Calculated properties

| crystal | space group | system | method | result |
|---|---|---|---|---|
| CdSc$_2$SnO$_6$ | No. 164 | - | MACE-MPA-0+D3(BJ) (machine-learned potential) | minimum optical phonon frequency ω$_{min}$ at the Γ point (imaginary modes negative) 40.63 cm^-1 |
| vacancy-ordered double perovskite Cs$_2$PbCl$_6$ | No. 225 | at a pressure of 1.5 GPa | LDA | calculated E$_g$ 0.85 eV |
| SnGeSi6 | P1 | P1 order with 67% unlike pairs | PBE | formation energy from the elements 0.08 eV atom⁻¹ |
| ordered Sc$_{0.5}$In$_{0.5}$N | No. 12 | under biaxial strain of -0.8% in the (001) plane | PET-OMAD-S (machine-learned potential) | E$_{strain}$ 1.863 meV per atom; average in-plane stress (tensile positive) -3.155 GPa |
| SrMgSe2 | R-3m | -0.75% biaxial strain in the (0001) plane | PET-MAD-S 1.6 (machine-learned potential) | cell volume per atom 25.1 Å³/atom |
| Ag2CuAl | P3m1 | +0.8% uniaxial strain along [11-20] | PET-MAD-S 1.6 (machine-learned potential) | cell volume per atom 15.5 Å³/atom |
| CdMgSn2O6 | R3 | -1.2% biaxial strain in the (11-20) plane | MACE-MPA-0 (machine-learned potential) | E$_{strain}$ 2.576 meV per atom; average in-plane stress (tensile positive) -2.801 GPa |
| Al2TaNbO8 | Cm | - | PBE | electron effective mass m* 1.55 m0 |